KLi3Mn4F12 in Im-3 was studied in r²SCAN+U, where its mean spins with what they induce (Mn) equals 5 μB.